Q: What does PBEsol give for trigonal Li₃YAs₂ (P3̄m1)?
A: The V/N is 17.0 Å3/atom.

Task: estimate the r2SCAN result for tetragonal CsKPdH₄ (I4̄m2).
Answer: V/N 22.2 Å3/atom

Task: estimate the PBEsol result for ZrTiNi2Ge2 (R3m).
Answer: V/N 15.5 Å3/atom

Task: estimate the PBEsol result for orthorhombic CaNiGa₄ (Pmma).
Answer: V/N 16.9 Å3/atom

Task: estimate the SevenNet-l3i5 (machine-learned potential) result for Ru6Al5P (Immm).
Answer: V/N 13.4 Å3/atom

Q: What does r2SCANh give for cubic SrCaRuH₆ (F4̄3m)?
A: The V/N is 11.2 Å3/atom.

Task: estimate the PBEsol result for hexagonal Hf₄AlC₂Se (P6̄m2).
Answer: V/N 15.9 Å3/atom

Q: What does SCAN+rVV10 give for tetragonal Au₂InBSe₄ (I4̄)?
A: The V/N is 22.5 Å3/atom.